First-principles data

With r²SCAN+rVV10, we obtain for Bi3Sn2Sc (space group R3m, no. 160) a crystal density of 7.64 g/cm³, a ΔE vs. competing phases of 178 meV atom⁻¹, a crystal binding energy relative to isolated atoms of 3.24 eV atom⁻¹ and a N(EF) of 0.17 per eV per atom. Calculations on Ir2YBa4LiO12 (space group R-3m, no. 166) with DFT (r2SCAN) yield a crystal density of 7.19 g/cm³, a ΔE vs. competing phases of -37 meV atom⁻¹ and a crystal binding energy relative to isolated atoms of 5.46 eV atom⁻¹. With DFT (r2SCAN), we obtain for Pd2Nb4Ca (space group P-1, no. 2) a crystal density of 8.03 g/cm³, a ΔE vs. competing phases of 62 meV atom⁻¹, a crystal binding energy relative to isolated atoms of 5.40 eV atom⁻¹ and a N(EF) of 0.95 per eV per atom. With DFT (r2SCAN), we obtain for Sc2B3N5 (space group P21, no. 4) a crystal density of 3.30 g/cm³, a ΔE vs. competing phases of 49 meV atom⁻¹ and a crystal binding energy relative to isolated atoms of 6.71 eV atom⁻¹. Calculations on Cu5RuO4 (space group P21/m) with DFT (r2SCAN) yield a crystal density of 6.83 g/cm³, a ΔE vs. competing phases of 55 meV atom⁻¹, a crystal binding energy relative to isolated atoms of 4.32 eV atom⁻¹ and a N(EF) of 0.20 per eV per atom. With r²SCAN+rVV10, we obtain for Mn2Zn6As2Te5 (space group I-4m2, no. 119) a crystal density of 5.65 g/cm³, a ΔE vs. competing phases of 21 meV atom⁻¹ and a crystal binding energy relative to isolated atoms of 2.84 eV atom⁻¹. Calculations on Ta3B (space group Pmmn) with DFT (r2SCAN) yield a crystal density of 15.66 g/cm³, a ΔE vs. competing phases of 24 meV atom⁻¹, a crystal binding energy relative to isolated atoms of 7.96 eV atom⁻¹ and a N(EF) of 0.64 per eV per atom. With DFT (r2SCAN), we obtain for ReMoZr2N4 (space group Pmn21, no. 31) a crystal density of 9.86 g/cm³, a crystal binding energy relative to isolated atoms of 6.56 eV atom⁻¹ and a N(EF) of 0.299 per eV per atom. Calculations on Pd2CoF6 (space group P42/mnm, no. 136) with r²SCAN+U yield a crystal density of 5.37 g/cm³ and a ΔE vs. competing phases of 12 meV atom⁻¹. Calculations on Ca3ZrO5 (space group C2/m) with DFT (r2SCAN) yield a crystal density of 3.60 g/cm³, a ΔE vs. competing phases of 55 meV atom⁻¹ and a crystal binding energy relative to isolated atoms of 6.28 eV atom⁻¹. With r²SCAN+rVV10, we obtain for AuGeNbO5 (space group Pca21, no. 29) a crystal density of 8.09 g/cm³, a ΔE vs. competing phases of 84 meV atom⁻¹ and a crystal binding energy relative to isolated atoms of 5.54 eV atom⁻¹. Calculations on Ca11Sb10 (space group I4/mmm, no. 139) (spin-unpolarized) with r²SCAN+rVV10 yield a crystal density of 4.47 g/cm³, a crystal binding energy relative to isolated atoms of 3.62 eV atom⁻¹ and a N(EF) of 0.247 per eV per atom. With r²SCAN+rVV10, we obtain for Be4P2Te (space group I-4m2) a crystal density of 3.45 g/cm³, a ΔE vs. competing phases of 53 meV atom⁻¹ and a crystal binding energy relative to isolated atoms of 3.91 eV atom⁻¹. Calculations on NbY2S5 (space group P1, no. 1) with r²SCAN+rVV10 yield a crystal density of 4.52 g/cm³, a ΔE vs. competing phases of 47 meV atom⁻¹, a crystal binding energy relative to isolated atoms of 5.78 eV atom⁻¹ and a N(EF) of 0.06 per eV per atom. Calculations on Ti2BC (space group P-3m1, no. 164) with DFT (r2SCAN) yield a crystal density of 4.60 g/cm³, a ΔE vs. competing phases of 47 meV atom⁻¹, a crystal binding energy relative to isolated atoms of 6.72 eV atom⁻¹ and a N(EF) of 0.46 per eV per atom. With r²SCAN+U, we obtain for Cu2Au2TiO4 (space group P2/m) a crystal density of 9.32 g/cm³, a ΔE vs. competing phases of 149 meV atom⁻¹ and a N(EF) of 0.27 per eV per atom.